Computed values

Zr4NiCu3 (P4/mmm) | optB86b-vdW | volume per atom: 17 A^3/atom
HfMoS4 (Pm) | LDA | calculated bandgap energy: 0.0 eV
ordered In0.2Al0.8Sb (I-4m2) | MACE-MPA-0 (machine-learned potential) (remark: without LO-TO splitting) | highest Γ-point phonon frequency: 289 cm⁻¹
ordered Sn0.5Ge0.5O2 (Cmmm), +3% biaxial strain in the (001) plane, other dimensions held | r2SCAN | strain energy per atom: 24.61 meV/atom | average of the two in-plane principal stresses (tension taken as positive): 11.75 GPa